First-principles data

At the r2SCAN+D3(BJ)-ATM level, Mg4SnGeO8 [P3m1] shows an electron band mass of 0.40 m_e.

According to PBEsol, Y2ScAlO6 [C2/m] has an electron band mass of 0.92 m_e.